Be on Al's site in YAl3N4 in Cm (an ordered alloy, on the 2a site with 4 N neighbours at a mean 1.92 Å) was studied in r2SCAN with HSE06 band edges (remark: this method missed its lab check on levels), where its ZPL position for electron capture by a center of charge 0 equals 2.46 eV, its relaxation energy E_rel (electron capture, initial charge 0) equals 0.69 eV, its ⟨ħω⟩ (e⁻ capture, initial q = 0) equals 56 meV, its classical barrier for nonradiative electron capture in the 0 charge state equals 1.13 eV and its emission linewidth at 300 K for electron capture by the 0 charge state equals 0.52 eV.

Molybdenum substituting for aluminum in ordered Ga0.5Al0.5Sb in P-4m2, tetragonal (chemically ordered alloy) was studied in DD-RSH-CAM, where its ZPL position for electron capture by a center of charge +1 equals 0.71 eV, its relaxation energy E_rel (electron capture, initial charge +1) equals 0.18 eV, its ⟨ħω⟩ (e⁻ capture, initial q = +1) equals 16 meV, its Huang–Rhys factor S (lower bound, electron capture, q = +1) equals 11.0, its classical barrier for nonradiative electron capture in the +1 charge state equals 0.38 eV and its luminescence peak if a centre of charge +1 captures an electron radiatively equals 0.52 eV.

Within HSE06, Re on Zr's site in HfZrO4 in P21 (an ordered alloy) is found to have a zero-phonon energy for hole capture at a centre of charge 0 of 3.04 eV, a reorganization energy for hole capture by the q = 0 defect of 1.30 eV, a mean phonon energy Eph for capture of a hole by the 0 charge state of 65 meV, a Huang–Rhys factor (lower bound) for hole capture in the 0 charge state of 20.0, a classical barrier for nonradiative hole capture in charge state 0 of 0.58 eV and a peak photon energy emitted if hole capture by the 0 charge state is radiative of 1.74 eV.

Vanadium substituting for aluminum in ordered Sc0.125Al0.875N in Cm, monoclinic (chemically ordered alloy, 2a site, 4 N neighbors, mean bond length 1.91 Å) was studied in r2SCAN with HSE06 band edges (remark: this method missed its lab check on levels), where its zero-phonon energy for hole capture at a centre of charge 0 equals 2.76 eV, its reorganization energy for hole capture by the q = 0 defect equals 0.73 eV, its mean phonon energy Eph for capture of a hole by the 0 charge state equals 82 meV, its Huang–Rhys factor (lower bound) for hole capture in the 0 charge state equals 8.9, its classical barrier for nonradiative hole capture in charge state 0 equals 1.41 eV and its emission FWHM at 300 K for hole capture in charge state 0 equals 0.60 eV.

Palladium substituting for zinc in inverse spinel Zn2SnO4 in P4122, tetragonal (Wyckoff 4a site, 6-fold coordinated by O, mean neighbour distance 2.13 Å) was studied in DD-RSH-CAM, where its zero-phonon energy for hole capture at a centre of charge +1 equals 2.43 eV, its reorganization energy for hole capture by the q = +1 defect equals 1.41 eV, its mean phonon energy Eph for capture of a hole by the +1 charge state equals 55 meV, its Huang–Rhys factor (lower bound) for hole capture in the +1 charge state equals 25.5, its classical barrier for nonradiative hole capture in charge state +1 equals 0.18 eV and its peak photon energy emitted if hole capture by the +1 charge state is radiative equals 1.01 eV.

Within r2SCAN+rVV10 with HSE06 band edges, bismuth substituting for magnesium in ordered Mg0.75Cd0.25Te in P-43m, cubic (chemically ordered alloy) is found to have a zero-phonon energy for hole capture at a centre of charge 0 of 1.88 eV, a reorganization energy for hole capture by the q = 0 defect of 0.82 eV, a mean phonon energy Eph for capture of a hole by the 0 charge state of 11 meV, a Huang–Rhys factor (lower bound) for hole capture in the 0 charge state of 74.4, a classical barrier for nonradiative hole capture in charge state 0 of 0.34 eV and an emission FWHM at 300 K for hole capture in charge state 0 of 0.49 eV.

Within DD-RSH-CAM, phosphorus substituting for oxygen in MgAl2O4 spinel (remark: this method missed its lab check on levels) is found to have a zero-phonon energy for hole capture at a centre of charge -1 of 5.33 eV, a reorganization energy for hole capture by the q = -1 defect of 1.32 eV, a mean phonon energy Eph for capture of a hole by the -1 charge state of 80 meV, a Huang–Rhys factor (lower bound) for hole capture in the -1 charge state of 16.4, a classical barrier for nonradiative hole capture in charge state -1 of 3.05 eV and a peak photon energy emitted if hole capture by the -1 charge state is radiative of 4.01 eV.

Within r2SCAN with HSE06 band edges, cobalt substituting for boron in Al7BN8 in Cm, monoclinic (chemically ordered alloy) (remark: this method missed its lab check on levels) is found to have a ZPL position for electron capture by a center of charge 0 of 3.04 eV, a relaxation energy E_rel (electron capture, initial charge 0) of 0.59 eV, a ⟨ħω⟩ (e⁻ capture, initial q = 0) of 89 meV, a Huang–Rhys factor S (lower bound, electron capture, q = 0) of 6.7, a classical barrier for nonradiative electron capture in the 0 charge state of 2.54 eV and an emission linewidth at 300 K for electron capture by the 0 charge state of 0.56 eV.

Tin substituting for cadmium in CdTe was studied in HSE06, where its ZPL position for electron capture by a center of charge +2 equals 0.92 eV, its relaxation energy E_rel (electron capture, initial charge +2) equals 0.35 eV, its ⟨ħω⟩ (e⁻ capture, initial q = +2) equals 16 meV, its Huang–Rhys factor S (lower bound, electron capture, q = +2) equals 21.8, its classical barrier for nonradiative electron capture in the +2 charge state equals 0.23 eV and its luminescence peak if a centre of charge +2 captures an electron radiatively equals 0.56 eV.

Tungsten substituting for strontium in Aurivillius-phase SrBi2Ta2O9 in Cmc21, orthorhombic was studied in HSE06, where its zero-phonon energy for hole capture at a centre of charge +3 equals 2.53 eV, its reorganization energy for hole capture by the q = +3 defect equals 1.17 eV, its mean phonon energy Eph for capture of a hole by the +3 charge state equals 64 meV, its classical barrier for nonradiative hole capture in charge state +3 equals 0.40 eV, its peak photon energy emitted if hole capture by the +3 charge state is radiative equals 1.36 eV and its emission FWHM at 300 K for hole capture in charge state +3 equals 0.70 eV.

Tungsten substituting for arsenic in α-As2Se3 (4e position, CN = 3 (Se), average neighbour distance 2.43 Å) was studied in DD-RSH-CAM (remark: a lower state may be missing), where its ZPL position for electron capture by a center of charge +1 equals 1.29 eV, its relaxation energy E_rel (electron capture, initial charge +1) equals 0.77 eV, its classical barrier for nonradiative electron capture in the +1 charge state equals 0.09 eV and its luminescence peak if a centre of charge +1 captures an electron radiatively equals 0.53 eV.

Within DD-RSH-CAM, iridium substituting for hafnium in tetragonal HfO2 is found to have a ZPL position for electron capture by a center of charge 0 of 3.69 eV, a relaxation energy E_rel (electron capture, initial charge 0) of 1.07 eV, a ⟨ħω⟩ (e⁻ capture, initial q = 0) of 78 meV, a classical barrier for nonradiative electron capture in the 0 charge state of 1.60 eV, a luminescence peak if a centre of charge 0 captures an electron radiatively of 2.62 eV and an emission linewidth at 300 K for electron capture by the 0 charge state of 0.72 eV.

Within HSE06, carbon substituting for sulfur in 2H-MoS2 is found to have a ZPL position for electron capture by a center of charge 0 of 0.69 eV, a classical barrier for nonradiative electron capture in the 0 charge state of 0.85 eV and a luminescence peak if a centre of charge 0 captures an electron radiatively of 0.59 eV.

Cobalt at an interstitial site in ordered GeSe0.75S0.25 in P-1, triclinic (chemically ordered alloy) was studied in DD-RSH-CAM (remark: a lower state may be missing; a less sure level; a charge may not be stable; this method missed its lab check on levels), where its zero-phonon energy for hole capture at a centre of charge +1 equals 1.05 eV, its reorganization energy for hole capture by the q = +1 defect equals 0.68 eV, its mean phonon energy Eph for capture of a hole by the +1 charge state equals 12 meV, its Huang–Rhys factor (lower bound) for hole capture in the +1 charge state equals 56.1 and its classical barrier for nonradiative hole capture in charge state +1 equals 0.05 eV.

Within HSE06, Be on Mo's site in 2H-MoTe2 in P63/mmc (remark: not converged with the cell's size) is found to have a ZPL position for electron capture by a center of charge 0 of 0.72 eV, a relaxation energy E_rel (electron capture, initial charge 0) of 0.04 eV, a luminescence peak if a centre of charge 0 captures an electron radiatively of 0.68 eV and an emission linewidth at 300 K for electron capture by the 0 charge state of 0.10 eV.

Within DD-RSH-CAM, magnesium substituting for germanium in alpha-quartz GeO2 in P3121, trigonal is found to have a ZPL position for electron capture by a center of charge 0 of 4.34 eV, a relaxation energy E_rel (electron capture, initial charge 0) of 1.52 eV, a ⟨ħω⟩ (e⁻ capture, initial q = 0) of 67 meV, a Huang–Rhys factor S (lower bound, electron capture, q = 0) of 22.6, a classical barrier for nonradiative electron capture in the 0 charge state of 1.31 eV and a luminescence peak if a centre of charge 0 captures an electron radiatively of 2.82 eV.

Within HSE06, interstitial Fe in ferroelectric LiNbO3 in R3c (remark: a lower state may be missing; a less sure level; the guest may have taken a host atom's site; this method missed its lab check on levels) is found to have a zero-phonon energy for hole capture at a centre of charge +2 of 3.15 eV, a reorganization energy for hole capture by the q = +2 defect of 1.06 eV, a mean phonon energy Eph for capture of a hole by the +2 charge state of 73 meV, a Huang–Rhys factor (lower bound) for hole capture in the +2 charge state of 14.6, a classical barrier for nonradiative hole capture in charge state +2 of 1.02 eV and a peak photon energy emitted if hole capture by the +2 charge state is radiative of 2.08 eV.

Within DD-RSH-CAM, nickel substituting for yttrium in yttrium aluminum garnet (Y3Al5O12) (remark: this method missed its lab check on levels) is found to have a ZPL position for electron capture by a center of charge 0 of 5.53 eV, a relaxation energy E_rel (electron capture, initial charge 0) of 1.61 eV, a ⟨ħω⟩ (e⁻ capture, initial q = 0) of 66 meV, a Huang–Rhys factor S (lower bound, electron capture, q = 0) of 24.6, a classical barrier for nonradiative electron capture in the 0 charge state of 2.37 eV and a luminescence peak if a centre of charge 0 captures an electron radiatively of 3.91 eV.

Bismuth substituting for hafnium in 1T-HfS2 was studied in DD-RSH-CAM (remark: may be too shallow; a less sure level; this method missed its lab check on levels), where its ZPL position for electron capture by a center of charge 0 equals 1.59 eV, its relaxation energy E_rel (electron capture, initial charge 0) equals 0.30 eV, its ⟨ħω⟩ (e⁻ capture, initial q = 0) equals 32 meV, its Huang–Rhys factor S (lower bound, electron capture, q = 0) equals 9.1, its classical barrier for nonradiative electron capture in the 0 charge state equals 1.42 eV and its luminescence peak if a centre of charge 0 captures an electron radiatively equals 1.30 eV.

Within HSE06, iron at an interstitial site in ordered ZnSe0.25S0.75 in P-43m, cubic (chemically ordered alloy) (remark: a lower state may be missing; this method missed its lab check on levels) is found to have a ZPL position for electron capture by a center of charge +2 of 1.70 eV, a relaxation energy E_rel (electron capture, initial charge +2) of 0.37 eV, a ⟨ħω⟩ (e⁻ capture, initial q = +2) of 31 meV, a Huang–Rhys factor S (lower bound, electron capture, q = +2) of 11.8, a classical barrier for nonradiative electron capture in the +2 charge state of 1.20 eV and a luminescence peak if a centre of charge +2 captures an electron radiatively of 1.33 eV.

Within DD-RSH-CAM, Rh on Al's site in Al8SbAs7 in F-43m (an ordered alloy, on the 16e site with 3 As + 1 Sb neighbours at a mean 2.49 Å) is found to have a zero-phonon energy for hole capture at a centre of charge -1 of 1.13 eV, a reorganization energy for hole capture by the q = -1 defect of 0.18 eV, a mean phonon energy Eph for capture of a hole by the -1 charge state of 33 meV, a Huang–Rhys factor (lower bound) for hole capture in the -1 charge state of 5.6, a classical barrier for nonradiative hole capture in charge state -1 of 1.23 eV and a peak photon energy emitted if hole capture by the -1 charge state is radiative of 0.95 eV.

Within HSE06, manganese substituting for aluminum in ordered Ga0.125Al0.875N in Cm, monoclinic (ordered alloy, Wyckoff position 4b, coordinated by 4 N at an average distance of 1.89 Å) (remark: this method missed its lab check on levels) is found to have a ZPL position for electron capture by a center of charge 0 of 2.97 eV, a relaxation energy E_rel (electron capture, initial charge 0) of 0.84 eV, a ⟨ħω⟩ (e⁻ capture, initial q = 0) of 86 meV, a Huang–Rhys factor S (lower bound, electron capture, q = 0) of 9.8, a classical barrier for nonradiative electron capture in the 0 charge state of 1.35 eV and a luminescence peak if a centre of charge 0 captures an electron radiatively of 2.13 eV.

Within HSE06, palladium substituting for aluminum in luzonite Ga0.75Al0.25As in P-43m, cubic (chemically ordered alloy) is found to have a ZPL position for electron capture by a center of charge 0 of 0.98 eV.

Titanium substituting for indium in ordered In0.25Al0.75P in P-43m, cubic (chemically ordered alloy) was studied in r2SCAN with HSE06 band edges (remark: this method missed its lab check on levels), where its zero-phonon energy for hole capture at a centre of charge 0 equals 1.23 eV, its reorganization energy for hole capture by the q = 0 defect equals 0.18 eV, its mean phonon energy Eph for capture of a hole by the 0 charge state equals 44 meV, its Huang–Rhys factor (lower bound) for hole capture in the 0 charge state equals 4.0, its classical barrier for nonradiative hole capture in charge state 0 equals 1.56 eV and its emission FWHM at 300 K for hole capture in charge state 0 equals 0.25 eV.

Within r2SCAN+rVV10 with HSE06 band edges + a polaron self-interaction correction, Bi on Mg's site in MgZnSe2 in P-4m2 (an ordered alloy) is found to have a zero-phonon energy for hole capture at a centre of charge 0 of 2.07 eV, a reorganization energy for hole capture by the q = 0 defect of 0.76 eV, a mean phonon energy Eph for capture of a hole by the 0 charge state of 15 meV, a Huang–Rhys factor (lower bound) for hole capture in the 0 charge state of 51.2, a classical barrier for nonradiative hole capture in charge state 0 of 0.56 eV and an emission FWHM at 300 K for hole capture in charge state 0 of 0.47 eV.